Simulation summary

bare Rh(111), reaction MoCl5 → MoCl4* + Cl* at a full inhibitor layer of (dimethylamino)trimethylsilane (bound by SiMe3(NMe2) → SiC5H14N* + ½ H2; 2.0 per nm²), less one molecule per cell,, 0.99 nm² cell by rev-vdW-DF2//r²SCAN+rVV10 (remark: not checked against measurements; its electronic state is in doubt; r2SCAN+rVV10's magnetism here may be an artefact) => energy of the transition state with respect to the separated reactants -3.81 eV, activation energy E_a referenced to the adsorbed state 0.02 eV, TS energy on the inhibited surface relative to that on the uninhibited surface, each at its best site 0.36 eV, reaction energy to the adsorbed products, relative to the separated reactants -4.75 eV
bare W(110), reaction MoO2(acac)2 → MoO(acac)2* + O* (MoO2(acac)2 = bis(acetylacetonato)dioxomolybdenum) at a full inhibitor layer of butanethiol (bound by BuSH → C4H9S* + ½ H2; 6.1 per nm²), 1.48 nm² cell by optB88-vdW//r²SCAN+rVV10 (remark: not checked against measurements; from a constrained structure, not a true saddle) => energy of the transition state with respect to the separated reactants 5.02 eV, activation energy E_a referenced to the adsorbed state 5.91 eV, TS energy on the inhibited surface relative to that on the uninhibited surface, each at its best site 10.47 eV